DFT results

Calculations on ZnFe(CO₃)₂ (P1̄, No. 2) with HSE06 hybrid DFT yield a theoretical smallest direct gap of 4.00 eV. With HSE06 hybrid DFT, we obtain for K4CoP2S8 (P-1) a theoretical smallest direct gap of 3.07 eV. Calculations on CsGdFeO3 (P21/m) with HSE06 hybrid DFT yield a theoretical smallest direct gap of 2.59 eV. With HSE06 hybrid DFT, we obtain for IrN2Cl4 (P-1) a theoretical smallest direct gap of 1.15 eV. With HSE06 hybrid DFT, we obtain for rock-salt KCl (Fm-3m) a theoretical smallest direct gap of 6.60 eV and a theoretical SOC-corrected band gap of 6.56 eV. Measurements on it find a band gap of 8.5 eV (NaCl type) and a band gap of 8.5 eV (NaCl structure, approximate value). With HSE06 hybrid DFT, we obtain for KEuBeF₆ (P2₁/m, No. 11) a theoretical smallest direct gap of 5.41 eV. With HSE06 hybrid DFT, we obtain for Mg₅ZnO₆ (C2/m, No. 12) a theoretical smallest direct gap of 5.89 eV and a theoretical SOC-corrected band gap of 5.50 eV. Calculations on C17H12N2O (P-1) with r2SCAN+rVV10 yield a theoretical smallest direct gap of 1.97 eV. With HSE06 hybrid DFT, we obtain for Rb₂Cu₂ThSe₄ (C2/m, No. 12) a theoretical smallest direct gap of 1.60 eV, a theoretical SOC-corrected band gap of 1.58 eV and a theoretical direct band gap with SOC of 1.58 eV. With HSE06 hybrid DFT, we obtain for K₂Tl₂CdF₆ (C2/m, No. 12) a theoretical smallest direct gap of 4.71 eV, a theoretical SOC-corrected band gap of 4.52 eV and a theoretical direct band gap with SOC of 4.59 eV. With HSE06 hybrid DFT, we obtain for FrV₂Br₆ (C2/m, No. 12) a theoretical smallest direct gap of 1.14 eV. Calculations on Tm₃AuO₆ (P1̄, No. 2) with HSE06 hybrid DFT (remark: 4f levels left out) yield a theoretical smallest direct gap of 3.70 eV, a theoretical SOC-corrected band gap of 3.56 eV and a theoretical direct band gap with SOC of 3.70 eV.